Simulation summary

## InN (11-20)/V2Se9 (110)
r²SCAN+rVV10 with HSE06 band edges results
valence band discontinuity ΔEv (positive if higher in InN): -0.388 eV
conduction band discontinuity ΔEc (positive if higher in InN): -1.24 eV

## P63/mmc V2AlC(0001) on I4/m Ga2Te5(121)
r²SCAN+rVV10 with HSE06 band edges results
remark: this method failed a lab check: a barrier's change between two metals on one substrate
electron barrier height: 0.839 eV
hole barrier height: 0.656 eV

## Sr3P4 (010)/BaAu2P4 (111) interface
r²SCAN+rVV10 results
shortest interfacial contact distance: 2.27 Å
interface dipole barrier: -0.767 eV

## AlOCl/SnSb2Te4 van der Waals heterostructure
r²SCAN+rVV10 with HSE06 band edges results
conduction band discontinuity ΔEc (positive if higher in AlOCl): 2.99 eV

## 1L-PbI2/TiSe2
r²SCAN+rVV10 results
rigid work of separation: 0.195 J/m2
equilibrium interlayer distance deq: 3.54 Å
WF of the contact: 5.51 eV
vacuum level change (sheet-covered minus bare surface): -0.139 eV

## YAu2Si (Cmcm)
r²SCAN+rVV10 results
interfacial adhesion work with MgO(001) computed using r2SCAN+rVV10: 0.91 J/m2
interfacial energy with MgO(001) (r2SCAN+rVV10): 1.89 J/m2
Wad/W_coh with MgO(001) (r²SCAN+rVV10): 0.30

## Immm CsO(010) on I41/amd TbVO4(100)
r²SCAN+rVV10 results
work of interfacial separation: 0.723 J/m2
shortest interfacial contact distance: 2.15 Å
interface dipole barrier: -2.05 eV

## LiNbO2 (0001)/ZnO (11-20)
r²SCAN+rVV10 with HSE06 band edges results
valence band discontinuity ΔEv (positive if higher in LiNbO2): 2.59 eV
conduction band discontinuity ΔEc (positive if higher in LiNbO2): 2.43 eV

## Mg2GeO4 (111)/TbPO4 (110) interface
r²SCAN+rVV10 results
work of interfacial separation: 2.35 J/m2
shortest interfacial contact distance: 1.99 Å
interface dipole barrier: 1.08 eV

## Ag (111)/Sr2Si (100) interface
r²SCAN+rVV10 results
remark: this method failed a lab check: work of separation
work of interfacial separation: 1.06 J/m2

## Zn2V2O7 (021)/SrN2O6 (110)
r²SCAN+rVV10 with HSE06 band edges results
valence band discontinuity ΔEv (positive if higher in Zn2V2O7): 0.892 eV
conduction band discontinuity ΔEc (positive if higher in Zn2V2O7): -1.44 eV

## AlAs (110) covered by CoSi
r²SCAN with HSE06 band edges results
remark: this method failed a lab check: a barrier's change between two contacts on one III–V crystal; this method failed a lab check: a barrier's change between two nitrides or other such compounds on Si or Ge
electron barrier height: 0.970 eV
hole barrier height: 1.02 eV

## Pa-3 MgSe2(110) on F-43m ZnS(110)
r²SCAN+rVV10 with HSE06 band edges results
valence band discontinuity ΔEv (positive if higher in MgSe2): 0.566 eV
conduction band discontinuity ΔEc (positive if higher in MgSe2): -0.172 eV

## PdSe (001)/WSe2 (0001) interface
r²SCAN+rVV10 results
work of interfacial separation: 0.515 J/m2
shortest interfacial contact distance: 2.52 Å
interface dipole barrier: 0.694 eV

## film of Al (111) on ErNiSb (110), fit 2
r²SCAN+rVV10 with HSE06 band edges results
remark: this method failed a lab check: a barrier's change between two metals on one substrate; 4f levels left out
electron barrier height: 0.201 eV
hole barrier height: 0.196 eV

## Ni (111) coating on rock salt-structured TaN (001)
r²SCAN+rVV10 results
angle of contact: 59.3 degrees
interlayer distance at the interface: 2.11 Å